- Ni3Au2In2 (R-3m), Ga substituting for In, 25% Ga: HISS (remark: doubtful: this method may have relaxed the cell to another structure than the given one) D(E) averaged from about 0.4 eV below to about 0.4 eV above EF 0.322 states/eV per atom